Simulation summary

PtS$_{2}$ (platinum sulfide) (P6$_{3}$mc, no. 186) | LDA (VWN) | calculated E$_{g}$^dir: 0.946 eV
ordered CdS$_{0.75}$Se$_{0.25}$ (Cm, no. 8) | LDA | calculated E$_{g}$^dir: 0.624 eV
Pb$_{3}$CdTe$_{4}$ (lead cadmium telluride) (C2/m, no. 12) | optB86b-vdW | calculated E$_{g}$^dir: 1.005 eV
ordered Al$_{0.4}$In$_{0.6}$P$_{0.8}$Sb$_{0.2}$ (R3m, no. 160) | HSE | calculated E$_{g}$^dir: 0.256 eV
Cs$_{2}$Ca$_{2}$SbBi (P4mm, no. 99) | HISS+SOC | calculated E$_{g}$^dir: 1.725 eV | harmonic average of the effective mass of holes over crystal directions: 0.931 m₀ | arithmetic mean of the Voigt and Reuss shear moduli: 9.46 GPa | aggregate Young's modulus Y (VRH): 24.02 GPa | C11: 37.45 GPa | C12: 4.77 GPa
LiYTe$_{2}$ (lithium yttrium telluride) (R3m, no. 160) | HSE06+D3(BJ) | calculated E$_{g}$^dir: 2.742 eV | harmonic average of the effective mass of holes over crystal directions: 0.907 m₀
HgZn$_{5}$S$_{3}$Te$_{3}$ (P3m1, no. 156) | HSE | calculated E$_{g}$^dir: 0.196 eV
Cs$_{2}$KCo$_{3}$Se$_{6}$ (cesium potassium cobalt selenide) (C2/m, no. 12), -1.2% biaxial strain in the (100) plane | B1WC | calculated E$_{g}$^dir: 1.744 eV
Cd2Zn3Se5 (Imm2) | HSE | calculated E$_{g}$^dir: 1.901 eV
BiGaO$_{2}$S (P4mm, no. 99) | MGGAC | calculated E$_{g}$^dir: 3.213 eV
RuAsTe (P21/c), +3.6% shear strain between [100] and [010] | HSE | calculated E$_{g}$^dir: 1.859 eV | strain energy: 8.709 meV/atom | shearing stress (τ): 3.973 GPa
GaBP2 (P3m1), +3% biaxial strain in the (0001) plane, other dimensions held | HSE | calculated E$_{g}$^dir: 1.021 eV | strain energy: 23.03 meV/atom | avg. in-plane stress (+ = tension): 7.320 GPa
MgY$_{2}$F$_{8}$ (magnesium yttrium fluoride) (C2/m, no. 12) | LDA | calculated E$_{g}$^dir: 7.276 eV
Rb2MgSiTe4 (I-42m) | HSE | calculated E$_{g}$^dir: 2.289 eV
CaClI (C2/m), +3% uniaxial strain along [001] | PBEsol+D3 | calculated E$_{g}$^dir: 4.042 eV
gamma-GeTe, +3% biaxial strain in the (001) plane, other dimensions held | rVV10 | calculated E$_{g}$^dir: 0.850 eV